Task: estimate the ωB97M-V/SMD//B3LYP-D4 result for the aqueous cleavage of the Si-H bond of Si(OH)-H on an edge of a ten-atom cage cut from silicon and capped with H, as on a (100) face (a cluster model of silicon) by HF2⁻ with NH4⁺ (3 further explicit waters, etchant at 1 mol/L, its parts already together, direct path with no adduct) (remark: this method missed its lab check).
Answer: electronic energy of the reactant complex relative to the separated reactants -39.9 kJ/mol, electronic energy of the transition state relative to the separated reactants (Si-F forms, Si-H breaks and 2 H transfers) 48.7 kJ/mol and electronic energy of the product complex relative to the separated reactants -105.7 kJ/mol

Task: estimate the ωB97M-V/SMD//B3LYP-D4 result for the aqueous cleavage of the B-O bond of B(OH)2-OSi(OH)3 (a cluster model of borosilicate glass) by F⁻ (6 further explicit waters, etchant at 1 mol/L, associative path) (remark: this method missed its lab check).
Answer: electronic energy of the reactant complex relative to the separated reactants -73.5 kJ/mol, electronic energy of the first transition state relative to the separated reactants (B-F forms) -50.7 kJ/mol, electronic energy of the intermediate relative to the separated reactants (adduct) -86.6 kJ/mol, electronic energy of the second transition state relative to the separated reactants (B-O breaks) -22.2 kJ/mol and electronic energy of the product complex relative to the separated reactants -71.4 kJ/mol